Calculated properties

Q: What does r2SCAN give for LaRhPdSbAs (space group P4/nmm, no. 129)?
A: The Pd 4d PDOS per atom integrated over occupied states is 9.3, the palladium 4d band centre (filled states only, Fermi level at zero) is -3.10 eV, the Sb 5s PDOS per atom integrated over occupied states is 1.5, the antimony 5s band centre (filled states only, Fermi level at zero) is -10.24 eV, the Sb 5p PDOS per atom integrated over occupied states is 3.2 and the antimony 5p band centre (filled states only, Fermi level at zero) is -4.12 eV.

Task: estimate the r2SCAN+rVV10 result for C10H13BrO4S (space group P-1).
Answer: shortest C–H distance 1.08 angstrom, shortest C–O distance 1.21 angstrom, shortest C–C bond length 1.33 angstrom, shortest O–S distance 1.44 angstrom and shortest C–Br distance 2.01 angstrom

Task: estimate the HSE06 result for KSc5S8 (space group C2/m, no. 12).
Answer: computed lowest direct bandgap 2.70 eV and computed band gap including spin-orbit coupling 2.51 eV

Task: estimate the HSE06 result for strontium orthogermanate (space group Pna21, no. 33).
Answer: computed lowest direct bandgap 5.47 eV and computed band gap including spin-orbit coupling 5.47 eV

Q: What does r2SCAN give for Nb2RhAu (space group P4/mmm, no. 123)?
A: The spectral width of the indefinite-permittivity range is 0.00 eV and the mean imaginary dielectric constant ε₂ due to interband transitions at wavelengths of 800 to 2500 nm is 50.

Task: estimate the r2SCAN result for Ag6GaSn (space group P4/mmm, no. 123).
Answer: ε_2^inter(3 eV) 8.2 and ε_2^inter(5 eV) 3.9

Q: What does r2SCAN give for Y6In2O (space group Fm-3m, no. 225)?
A: The O 2p PDOS per atom integrated over occupied states is 4.9 and the oxygen 2p band centre (filled states only, Fermi level at zero) is -6.21 eV.

Task: estimate the r2SCAN result for MgMoPd6 (space group P4/mmm, no. 123).
Answer: average Bader volume per Mg atom 5.5 Å³, average Bader volume per Mo atom 13.3 Å³ and average Bader volume per Pd atom 16.9 Å³